DFT results

Within DFT-HSE06, Y3Au3Bi4 (space group I-43d) is found to have a calculated least direct gap of 0.92 eV.
Within r2SCAN+U, NaCu3O2 (space group Ibam) is found to have a calculated least direct gap of 1.38 eV.